InGaZnO4 in the amorphous phase, Ga atom (bonded to 5 O; 3.98 Å from the defect) at interstitial H (charge -1; as H on metal; nearest metals Zn at 1.6 Å, In at 1.9 Å, Zn at 2.6 Å, Ga at 3.0 Å and In at 3.3 Å); r²SCAN (remark: such values missed their lab check; a learned potential made the glass; usually not the lowest form at this charge; the sign means little, as η is near 1); C_Q(⁷¹Ga): -13.3 MHz; EFG tensor asymmetry: 0.90
Se adatom on freestanding monolayer 1T-HfSe2; rev-vdW-DF2 (remark: depends on the cell's size; not checked against measurements); charge-neutral formation energy relative to the elemental solid of Se: 0.88 eV; defect formation energy in the neutral charge state, Hf-rich limit: 2.79 eV; defect formation energy in the neutral charge state, Se-rich limit: 0.88 eV
cyclo[CH(SiI)CHCHCHCH] on the Si termination of tetragonal WSi2(112); rev-vdW-DF2 (remark: this method missed its lab check); energy of formation from HI(g), SiH4(g), CH4(g) and H2(g): 3.12 eV
O-loss channel forming PO⁻ in DEA to gaseous PO2; ωB97M-V//ωB97X-D3(BJ) (remark: not checked against measurements); thermodynamic threshold energy at 0 K: 4.06 eV
RhSi (Pnma), (010) surface, axes: 5.6 × 3.1 × 6.4 Å; rev-vdW-DF2 (remark: not checked against measurements); work function: 4.99 eV
aqueous cleavage of the Si-O bond of Si(CH(CH3)2)(OH)2-OSiH3 (a cluster model of a low-k film or a silane's monolayer) by HF, 3 further explicit waters, etchant at 1 mol/L, associative path; ωB97M-V/C-PCM//B3LYP-D4 (remark: this method missed its lab check; the change with temperature is unreliable); per-bond log10 TST rate (rate in s⁻¹) for 1 M etchant at T = 80 °C: 0.4
AlN(0001) slab in which three of every four top aluminum atoms carry NH2 and the fourth carries NH3, MoO2Br2 adsorbed, 1.00 nm² cell; transition-state theory on r2SCAN+rVV10 (remark: not checked against measurements; includes a surface proton's move; the polar slab has an unscreened field); activation energy for molecular desorption from the Arrhenius equation at 250 °C: 0.68 eV; log10(A_des / s⁻¹) for molecular desorption at 250 °C: 19.0; log10 k_des (k_des in s⁻¹) for desorption of the intact molecule at 150 °C: 10.9; log10 k_des (k_des in s⁻¹) for desorption of the intact molecule at 250 °C: 12.4
Cr-doped Ru(0001) with 0.25 ML Cr substituted in the surface layer; r2SCAN+rVV10 (remark: the added element's arrangement is assumed); work function: 4.97 eV
hafnium substituted on the zirconium site at the 180° domain wall on (010) in ferroelectric Pca2_1 ZrO2, with the tetragonal pattern kept and the polar layers in register, charge 0, defect at (0, 0, 0) of the non-polar parent's cell, one defect per 54 Å² of wall, wall moving with oxygen staying in its cation tetrahedron; r2SCAN on r2SCAN+rVV10 geometries (remark: not checked against measurements); activation energy for the domain wall to step through the defect (easier direction): 0.049 eV; harder-direction activation barrier for a domain-wall step across the defect: 0.088 eV; overall barrier to wall passage through the defect, lower-barrier direction: 0.104 eV; overall activation energy for the domain wall to cross the defect, harder direction: 0.104 eV; total barrier to moving the same area of domain wall with no defect present: 0.056 eV
freestanding (100) film of orthorhombic TiO2 (brookite, space group Pbca) with a thickness of 6 cation layers, indexed on a 9.2 × 5.4 × 5.1 Å cell, with 1 H2O taken up on each face per 28 Å² cell; r2SCAN+rVV10 (remark: not checked against measurements; sensitive to the arrangement of H; the k-mesh can miss a band edge); bulk-referenced electron affinity (average of the two surfaces): 4.72 eV
bare (10-10) surface of GaN, etch step CH3F(g) → CH3 (on 1 N) + F (on 1 Ga) (CH3F breaking its C-F bond), 0.99 nm² cell; r2SCAN+rVV10; shift in the cell's outward dipole moment in the adsorbed-product state, referenced to the surface before the step: -0.18 e Å
gaseous SeOBr⁺, singlet, cation of: bromooxoselenium; ωB97X-D3(BJ); ZPVE: 0.108 eV
polar orthorhombic (Pca21) HfO2 with Ca on 3.12% of the cation sites and compensating vacancies on 1.56% of the O sites, (001) film at -2% biaxial strain, one quasi-random Hf31CaO63 cell, single domain, axis 1 the long one and 3 along the polarization as counted from fluorite; LDA (remark: not checked against measurements); elastic tensor component C44: 94 GPa; elastic tensor component C55: 101 GPa; elastic tensor component C66: 144 GPa
gaseous Ni(OMe)⁻, triplet, anion of: methoxonickel; ωB97M-V//ωB97X-D3(BJ) (remark: the singlet is spin-contaminated, so the true gap is probably about twice this; a ground state's spin is unsure; an electronic state is unsure); singlet–triplet splitting ΔEST (singlet minus triplet, no ZPE): 0.24 eV
beta-Si3N4, C_N–P_Si pair, charge +1, spin 1/2, on the N site with 3 Si at a mean 1.73 Å, about Cs symmetry, nucleus: Si with 4 N at 1.72 to 1.78 Å, 4.28 Å from the atom with the most spin, mean of 2 alike; PBEsol on HSE06 geometries (remark: the isotropic part lacks core polarization); isotropic ²⁹Si hyperfine parameter A_iso: -2.14 MHz; axial spin-dipolar term b of the ²⁹Si A-tensor (A∥ = a_iso + 2b): -0.44 MHz
Si(OEt)4 adsorbed on bare monoclinic HfO2(-111), coverage 0.76 per nm², intact; ωB97M-V//r2SCAN+rVV10 (remark: not checked against measurements); adsorption energy, defined as E(adsorbate/surface) − E(surface) − E(free adsorbate): -3.51 eV
gas-phase reaction TaF4(NEt2) → TaF4(NHEt) + C2H4; ωB97M-V//PBE0-D3(BJ) (remark: not checked against measurements); single-step enthalpy barrier at 298 K: 290.4 kJ mol⁻¹; ΔG‡ (298 K, 1 bar), one step: 287 kJ mol⁻¹; ΔG‡ (500 K, 1 bar), one step: 284 kJ mol⁻¹; ΔG‡ (700 K, 1 bar), one step: 281 kJ mol⁻¹
gaseous Ta(NtBu)(NMe2)2⁺, singlet, cation of: (tert-butylimido)bis(dimethylamido)tantalum; ωB97X-D3(BJ); q_Hirshfeld(Ta): 0.92 e; Hirshfeld charge q(NtBu): -0.07 e; least positive Hirshfeld partial charge on a dimethylamido (NMe2) ligand: 0.06 e; max q_Hirshfeld(NMe2 ligand): 0.09 e
Al–Y co-doped polar o-phase Hf0.5Zr0.5O2 (Pca2_1) with Al on 6.25% and Y on 6.25% of cation sites, compensated by vacancies on 3.12% of O sites, stress-free, one quasi-random Hf14Zr14Al2Y2O62 cell, single domain, axis 1 the long one and 3 along the polarization as counted from fluorite; HSE06 (remark: not checked against measurements; uncertain, as one strain is very soft); piezoelectric tensor component d33: -3.7 pm/V; piezoelectric tensor component d31: 2.9 pm/V; piezoelectric tensor component d32: -5.3 pm/V; piezoelectric tensor component d15: -4.0 pm/V; piezoelectric tensor component d24: 26.7 pm/V
theta-Al2O3, V_O, charge +1, spin 1/2, on the O site with 3 Al at a mean 1.83 Å, about Cs symmetry, nucleus: O with 3 Al at 1.74 to 1.89 Å, 1.74 Å from the atom with the most spin, mean of 2 alike; HSE06 (remark: this charge is never the stable one); ¹⁷O HFC principal value Aii (lowest in magnitude): -22.2 MHz; principal component of A(¹⁷O) with the second-largest magnitude: -22.7 MHz; principal component of A(¹⁷O) with the largest absolute value: -40.6 MHz; core contribution to the ¹⁷O Fermi contact term: 4.31 MHz
reactant complex (RC) for the ligand-exchange reaction Pt(CH2CHCH2)2 + Al(CH3)3 → Pt(CH2CHCH2)(CH3) + Al(CH2CHCH2)(CH3)2 in the gas phase, singlet; ωB97M-V//ωB97X-D3(BJ) (remark: not checked against measurements); H − H(separated reactants) at 298 K: -48.7 kJ mol⁻¹
aqueous acid–base equilibrium [Nb(C4H4O6)(OH)3(H2O)] ⇌ [NbO(C4H4O6)(OH)2]⁻ + H⁺ + H2O, ligand, in any protonation state: L-tartrate; ωB97M-V/SMD//B3LYP-D4 with no outer waters and a literature proton hydration energy (remark: this method missed its lab check; the method's mean absolute error on like measurements is 4.1 log units); acid ionization constant (pK_a) at 25 °C: -1.1; standard free energy of reaction (ΔG°_r, 25 °C): -6.1 kJ mol⁻¹
cluster of 6 Au atoms on a single layer of 1T-HfS2, lowest form found, unreacted with the surface; GGA-PBEsol (remark: the same calculation in r2SCAN+rVV10 missed its lab check; rests on an intact structure that is metastable against reacting with the surface); energy gain per atom on clustering of isolated adatoms (positive if clustering is favourable): 0.77 eV; E_(N−1) + E1 − EN (adsorbed clusters and isolated adatom): 0.98 eV
reaction Al(CH3CH(CH3)O)(N(CH3)2)2* → Al(CH3CH(CH3)O)(N(CH3)2)* + N(CH3)2* on Al-terminated Al3Ti(110); rev-vdW-DF2 (remark: this method puts whole depositions too far uphill); reaction energy with each species adsorbed separately: -0.04 eV